Computed values

Within DFT-PBE, the (11-20) surface plane of rhombohedral Y₂ScAlN₄ (space group R3m, #160) (6.6 Å slab) is found to have an average nearest-neighbor distance ⟨dNN⟩ of 2.062 Å, a film thickness (nucleus to nucleus) of 5.269 Å and a shortest interatomic contact of 1.854 Å.
A two-dimensional (2D) nanosheet of rhombohedral TaSSe (space group R3m, #160) (2 ML) was studied in PBE+D3(BJ), where its average nearest-neighbor distance ⟨dNN⟩ equals 2.512 Å, its geometric thickness (center to center of the outermost atoms) equals 9.399 Å and its mean interlayer spacing ⟨d⟩ equals 6.147 Å.
Within DFT-PBEsol, the (001) surface plane of orthorhombic RhCo₂ (space group Immm, #71) (3.8 Å slab) is found to have an average nearest-neighbor distance ⟨dNN⟩ of 2.380 Å, a film thickness (nucleus to nucleus) of 2.330 Å and a shortest interatomic contact of 2.330 Å.
Within DFT-PBEsol, the (010) surface plane of orthorhombic diplatinum silicide (Pt₂Si) (space group Pnma, #62) (7.3 Å slab) is found to have an average nearest-neighbor distance ⟨dNN⟩ of 2.408 Å, a film thickness (nucleus to nucleus) of 5.692 Å and a shortest interatomic contact of 2.377 Å.
Within DFT-PBEsol, the (001) surface plane of body-centered tetragonal indium (9.0 Å slab) is found to have an average nearest-neighbor distance ⟨dNN⟩ of 3.300 Å and a film thickness (nucleus to nucleus) of 6.882 Å.
Within PBE+D3(BJ), a sheet of Ga2TeSe (space group P3m1) (2 layers) is found to have an average nearest-neighbor distance ⟨dNN⟩ of 2.518 Å, a geometric thickness (center to center of the outermost atoms) of 12.87 Å and a mean interlayer spacing ⟨d⟩ of 7.843 Å.
The (110) surface of WMoGe2Si2 (space group P4mm) (4.6 Å film) was studied in DFT-PBE, where its average nearest-neighbor distance ⟨dNN⟩ equals 2.550 Å, its film thickness (nucleus to nucleus) equals 3.178 Å and its shortest interatomic contact equals 2.500 Å.
Within DFT-PBEsol, the (010) surface plane of orthorhombic ordered NbAs₀.₅P₀.₅ (space group Imm2, #44) (6.8 Å slab) is found to have an average nearest-neighbor distance ⟨dNN⟩ of 2.493 Å, a film thickness (nucleus to nucleus) of 5.542 Å and a shortest interatomic contact of 2.451 Å.
Within DFT-PBE, the (11-20) surface plane of trigonal Ga₂AlP₃ (space group P3m1, #156) (3.9 Å slab) is found to have an average nearest-neighbor distance ⟨dNN⟩ of 2.303 Å, a film thickness (nucleus to nucleus) of 2.343 Å and a shortest interatomic contact of 2.301 Å.
Within DFT-PBE, the (001) surface of Sr2MnO4 (space group I4/mmm) (18.8 Å film) (remark: not the ground state) is found to have an average nearest-neighbor distance ⟨dNN⟩ of 2.108 Å, a film thickness (nucleus to nucleus) of 16.45 Å and a shortest interatomic contact of 1.918 Å.
The (11-20) surface of WTiC2 (space group R-3m) (7.6 Å film) was studied in DFT-PBEsol, where its average nearest-neighbor distance ⟨dNN⟩ equals 2.077 Å, its film thickness (nucleus to nucleus) equals 6.180 Å and its shortest interatomic contact equals 2.004 Å.
The (0001) surface of MnCu2 (space group P-3m1) (18.7 Å film) was studied in DFT (LDA) (remark: doubtful), where its average nearest-neighbor distance ⟨dNN⟩ equals 2.430 Å, its film thickness (nucleus to nucleus) equals 16.57 Å and its shortest interatomic contact equals 2.430 Å.
Within DFT-r2SCAN, the (11-20) surface plane of trigonal AuCuSnBi (space group P3m1, #156) (4.4 Å slab) is found to have an average nearest-neighbor distance ⟨dNN⟩ of 2.588 Å, a film thickness (nucleus to nucleus) of 2.678 Å and a shortest interatomic contact of 2.549 Å.
A two-dimensional (2D) nanosheet of monoclinic HfPtS₂Te₂ (space group Pm, #6) (2 ML) was studied in rev-vdW-DF2, where its average nearest-neighbor distance ⟨dNN⟩ equals 2.544 Å, its geometric thickness (center to center of the outermost atoms) equals 9.735 Å and its mean interlayer spacing ⟨d⟩ equals 6.265 Å.
Within DFT-PBE, the (100) surface of TiNbSi2 (space group Immm) (7.2 Å film) is found to have an average nearest-neighbor distance ⟨dNN⟩ of 2.575 Å, a film thickness (nucleus to nucleus) of 5.401 Å and a shortest interatomic contact of 2.537 Å.
Within DFT-PBEsol, the (010) surface plane of monoclinic Ba₂LaTaO₆ (space group C2/m, #12) (9.1 Å slab) is found to have an average nearest-neighbor distance ⟨dNN⟩ of 2.140 Å, a film thickness (nucleus to nucleus) of 8.483 Å and a shortest interatomic contact of 1.872 Å.
Within DFT-PBEsol, the (111) surface plane of antifluorite dirhodium phosphide (19.0 Å slab) is found to have an average nearest-neighbor distance ⟨dNN⟩ of 2.365 Å, a film thickness (nucleus to nucleus) of 17.27 Å and a shortest interatomic contact of 2.352 Å.
The (001) surface plane of rutile titanium dioxide (5.9 Å slab) was studied in DFT-PBEsol, where its average nearest-neighbor distance ⟨dNN⟩ equals 1.792 Å, its film thickness (nucleus to nucleus) equals 4.649 Å and its shortest interatomic contact equals 1.771 Å.
The (111) surface plane of cubic palladium (Pd) (space group Fm-3m, #225) (17.9 Å slab) was studied in DFT-PBEsol, where its average nearest-neighbor distance ⟨dNN⟩ equals 2.740 Å, its film thickness (nucleus to nucleus) equals 15.69 Å and its shortest interatomic contact equals 2.739 Å.
The (10-11) surface of 3R-CaSi2 (space group R-3m) (12.9 Å film) was studied in DFT-PBEsol, where its average nearest-neighbor distance ⟨dNN⟩ equals 2.582 Å, its film thickness (nucleus to nucleus) equals 10.60 Å and its shortest interatomic contact equals 2.354 Å.
Within rev-vdW-DF2, a two-dimensional (2D) nanosheet of rucklidgeite (PbBi₂Te₄) (2 ML) is found to have an average nearest-neighbor distance ⟨dNN⟩ of 3.148 Å, a geometric thickness (center to center of the outermost atoms) of 25.47 Å and a mean interlayer spacing ⟨d⟩ of 14.10 Å.
Within DFT-PBE, the (11-20) surface plane of rhombohedral ordered In₀.₂Al₀.₈Sb (space group R3m, #160) (4.5 Å slab) is found to have an average nearest-neighbor distance ⟨dNN⟩ of 2.666 Å, a film thickness (nucleus to nucleus) of 3.164 Å and a shortest interatomic contact of 2.643 Å.
The (110) surface plane of tetragonal RhCoAl₂ (space group P4/mmm, #123) (6.2 Å slab) was studied in DFT-PBE, where its average nearest-neighbor distance ⟨dNN⟩ equals 2.487 Å, its film thickness (nucleus to nucleus) equals 4.252 Å and its shortest interatomic contact equals 2.414 Å.
The (10-10) surface of VNbC2 (space group R-3m) (3.6 Å film) was studied in DFT-PBE, where its average nearest-neighbor distance ⟨dNN⟩ equals 2.036 Å, its film thickness (nucleus to nucleus) equals 2.216 Å and its shortest interatomic contact equals 1.990 Å.